[LDA] Ca2Ge3O8(110) surface (space group C2/m), thickness t = 10.3 Å: ionization energy = 6.90 eV
[rev-vdW-DF2] ScPtGaAl, (110) film, ≈12-Å-thick layer, indices in the ordered crystal's lattice basis: computed band gap = 0.00 eV
[PBEsol] BaSr2Fe2O6 (space group I4/mmm) (remark: not the ground state; without LO-TO splitting): highest zone-center phonon frequency = 576 cm-1
[HSE06] Pt4Pd4Bi (space group I4/mmm), (100) surface, 8.5 Å film: computed band gap = 0.00 eV
[HSE06] cubic perovskite strontium metasilicate, neutral F interstitial (F_i), 40-atom cell, chemical potentials of the pure elements (remark: doubtful: it includes the strain energy of another functional's geometry): formation energy = 3.54 eV
[HISS] VRuTe3 (space group R-3): computed band gap = 0.00 eV
[r2SCAN] chalcopyrite CGSe (space group I-42d), Ru-for-Cu substitution (Ru_Cu), site fraction 1/10: computed widest gap near the Fermi level = 0.345 eV, computed gap between filled and empty levels = 0.345 eV; vs experimental value: undoped CuGaSe2 (chalcopyrite, I-42d): band gap 1.68 eV (300 K)
[vdW-DF-cx] TiPdNiAl(110) surface (space group F-43m), thickness t = 12.8 Å: density of states within about 0.2 eV of the Fermi level = 0.764 states/eV per atom
[PET-OMAD-S (machine-learned potential)] Ti2Mo3Si4 (space group P2_1/c) (remark: without LO-TO splitting): highest zone-center phonon frequency = 462 cm-1
[HSE06] ZnSn2 (space group Fm-3m), neutral Sn interstitial (Sn_i), Sn-rich environment, 24 atoms per supercell (remark: doubtful: it includes the strain energy of another functional's geometry): formation energy = 1.87 eV
[HSE06+D3(BJ)] BiTe2 (space group C2/m): computed widest gap near the Fermi level = 0.651 eV, computed gap between filled and empty levels = 0.651 eV
[PET-MAD-S 1.6+D3(BJ) (machine-learned potential)] ordered In0.75Al0.25As0.5Sb0.5 (space group R3m), Ge-for-In substitution (Ge_In) (next to 1 As and 3 Sb), site fraction 1/12: substitution energy = 0.64 eV
[PET-OMat-S (machine-learned potential)] Fe2CoNi2 (space group R-3m): elastic constant C44 = 51.87 GPa, Poisson's ratio (Hill average) = 0.346, longitudinal speed of sound in a polycrystal = 5.364 km/s, transverse speed of sound in a polycrystal = 2.600 km/s, elastic Debye temperature = 389.6 K
[PBEsol] CoNi(10-11) surface (space group P-3m1), thickness t = 4.1 Å: work function = 4.72 eV
[PBEsol] chalcopyrite cadmium germanium diphosphide, Sc-for-Cd substitution (Sc_Cd), site fraction 1/8 (remark: doubtful): net spin moment of the cell = 0.407 μB, largest spin moment on one atom = 0.107 μB
[r2SCAN+D3(BJ)] Hf2Zr2S7Se (space group P3m1), neutral Hf interstitial, 48-atom cell: largest shift of a host atom = 0.137 Å